At the r2SCAN on PBEsol geometries level, randomly placed Zr atoms on Ta sites in Ta in Im-3m (3.0 per 100 lattice sites) shows a density of states at the Fermi level of 1.2 states/(eV atom).
At the TASK on r2SCAN geometries level, AlAs (F-43m) with S on 6.25% of the As sites (1.4×10²¹ cm⁻³) (periodic array of neutral dopants, at the undoped r2SCAN lattice, no spin-orbit coupling) (remark: not checked against measurements) shows a Fermi level above the conduction band edge (undoped host with as many electrons in jellium) of 0.542 eV.
At the RPBE//rev-vdW-DF2 level, MoCl$_{5}$/N(CH$_{3}$)$_{2}$-covered tetragonal MoSi$_{2}$(112) (Si-terminated, 3.2 N(CH$_{3}$)$_{2}$/nm²) (surface cell area 1.24 nm²) (remark: the same calculation in rev-vdW-DF2 missed its lab check on clean surfaces; an adsorbed state may be short-lived) shows a change in adsorption energy from the clean surface (positive if weaker) of 2.08 eV.
According to DFT (r2SCAN), Si on Mo's site in Mo2C in Pbcn (remark: not checked against measurements) has a solution energy (against bulk Si and bulk Mo) of 1.98 eV.
According to hybrid DFT (HSE06), an Al substitutional on Si next to a Be substitutional on Si in 4H-SiC in P6$_{3}$mc (energetically preferred configuration in each charge state) (remark: the spin is unsure; not checked against measurements) has a lowest principal value of the elastic dipole (positive if it expands the crystal) (charge 0) of -0.4 eV, a middle principal value of the elastic dipole (positive if it expands the crystal) (charge 0) of 6.2 eV and a highest principal value of the elastic dipole (positive if it expands the crystal) (charge 0) of 7.7 eV.
At the HSE06 ΔSCF on r2SCAN+rVV10 geometries level, a C atom (bonded to 3 H and N; one of 10 alike) of intact adsorbed Ta(NMe2)5 on am-HfO$_{2}$ with a surface OH concentration of 6.7 per nm² (adsorbed at an areal density of 0.84/nm²) (remark: its lab check passed, but had no case like this; one small patch, and a learned potential made the glass; a bond of the surface opens) shows a core-level C 1s binding energy (from the vacuum level of the adsorbate-free surface, calibrated to one measured line) of 290.08 eV.
According to PBEsol on HSE06 geometries, a N substitutional on O next to a Sc substitutional on Zr in m-ZrO$_{2}$ (charge +1, spin 1/2, on the O site with 3 Zr at a mean 2.09 Å, about C1 symmetry, nucleus: Sc with 6 O at 2.06 to 2.27 Å and 1 N at 2.13 Å, part of the defect, 2.13 Å from the atom with the most spin) has a net spin on the atom (in its Voronoi cell) of -0.002 electrons.
According to r2SCAN ΔSCF on r2SCAN+rVV10 geometries, a C atom (in C9H21O3Ti; bonded to H, O and 2 C; C-O 1.41 Å, C-C 1.52 Å) of the adsorbed product of the step O-H* + Ti(OiPr)4 → O-Ti(OiPr)3* + iPrOH on (010)-oriented β-Ga$_{2}$O$_{3}$ with a hydroxylated surface (terminal OH: 5.8 × 10¹⁴ cm⁻², bridging OH: 5.8 × 10¹⁴ cm⁻²) (adsorbed at an areal density of 0.73/nm²) (remark: not checked against measurements; the product may have lower forms) has a core-level C 1s binding-energy shift (relative to C bonded to H, O and 2 C in gaseous Ti(OiPr)4) of 0.22 eV, an initial-state part of the C 1s shift (relative to C bonded to H, O and 2 C in gaseous Ti(OiPr)4) of 1.07 eV and a final-state (screening) part of the C 1s shift (relative to C bonded to H, O and 2 C in gaseous Ti(OiPr)4) of -0.85 eV.
According to r2SCAN+rVV10, a short-circuited NbN(111)/Al$_{0.86}$Sc$_{0.14}$N(0001)/NbN(111) capacitor with a wurtzite film and N-terminated electrodes (8 cation planes, zigzag-chain alloy, strained NaCl-structure NbN electrodes, single domain, cation planes numbered from the interface behind the polarization) (remark: not checked against measurements; an electrode reconstructed; an interface reacted) has a density of states at the Fermi level in cation plane 1 of 0.00048 per eV per cation, a density of states at the Fermi level in cation plane 2 of 3.8e-05 per eV per cation, a density of states at the Fermi level in cation plane 3 of 1.3e-05 per eV per cation, a density of states at the Fermi level in cation plane 4 of 5e-06 per eV per cation, a density of states at the Fermi level in cation plane 5 of 2.7e-05 per eV per cation and a density of states at the Fermi level in cation plane 6 of 8.4e-05 per eV per cation.
According to HSE06 on r2SCAN geometries, an O atom (bonded to 2 In and 1 Ga; 2.66 Å from the defect) at interstitial H (charge -1; as H on metal; nearest metals In at 1.9 Å, In at 1.9 Å, Ga at 2.6 Å, In at 3.2 Å and Ga at 3.3 Å) in amorphous oxide of In and Ga in the atomic ratio 2:1 (remark: such values missed their lab check; a learned potential made the glass; usually not the lowest form at this charge; includes a lasting rearrangement of the glass) has a quadrupole coupling C_Q of ¹⁷O of 5.78 MHz.
According to LAK on r2SCAN geometries, an O atom (bonded to 4 In; 3.95 Å from the defect) at interstitial H (charge -1; as H on metal; nearest metals In at 1.8 Å, In at 1.9 Å, In at 3.0 Å, In at 3.1 Å and In at 3.1 Å) in amorphous In-Ga oxide (In:Ga = 3:1) (remark: such values missed their lab check; a learned potential made the glass; usually not the lowest form at this charge) has a quadrupole coupling C_Q of ¹⁷O of -1.26 MHz.
According to rev-vdW-DF2//r2SCAN+rVV10, the etch step (*N)SiF3 + Cl2(g) → *NCl + SiClF3(g) (Cl2 breaking the last Si-N back bond; once the site has reacted with 2 HF; the site also has a dative bond) on β-Si$_{3}$N$_{4}$(0001) with NH$_{2}$ and NH coverages of 6.0 and 6.0 nm⁻² (1.50 nm² surface cell) (remark: not checked against measurements; other bonds change too; the reference surface relaxed to a lower form) has a reaction energy (from the separated reactants to the separated products) of 0.02 eV.
According to r2SCAN+rVV10, a C atom (bonded to 2 H, N and C; C-N 1.49 Å, C-C 1.52 Å) of intact adsorbed Hf(NEtMe)4 on α-cristobalite SiO$_{2}$(101) surface with 4.9 F atoms per nm² (adsorbed at an areal density of 0.61/nm²) has a bond length C-H of 1.09 Å and a height above the adsorbate-free surface's top heavy atom of 1.0 Å.
At the RPBE on rescaled r2SCAN geometries level, an additional Ar atom in a-Ti$_{37}$Al$_{27}$C$_{36}$ (in one cell, at the highest saddle of the easiest endless path, with nearby atoms Al 2.55, Al 2.60, Al 2.65, Al 2.85, Al 3.07, Al 3.11, Al 3.22, Ti 3.45, Ti 3.56 Å away, without zero-point energy) (remark: not checked against measurements; a site's energy may be too low, if the glass itself settled; a most stable site has a host atom moved to another place, and a lower one may have been missed; for H in metallic glasses such barriers are mostly above the measured ones; a learned potential made the glass) shows an activation energy of diffusion of 2.46 eV.
According to BEEF-vdW on rev-vdW-DF2 geometries, an ordered monolayer of the carboxylic acid C7H5F9O2 (R-COOH → RCOO* + ½ H2, R = 1H,1H,2H,2H-perfluorohexyl) on bare W(110) (2.83 molecules per nm², 1 per cell) (remark: not checked against measurements) has a work function of the uncoated surface of 5.07 eV.
At the DFT (r2SCAN) level, the silver-containing Σ = 3 (112)[1-10] symmetrical tilt boundary in face-centred cubic Ir (1.38 solute atoms/nm²) (remark: this method missed its lab check) shows a segregation energy from its most stable site in bulk Ir (negative if bound) (most stable site) of -0.45 eV.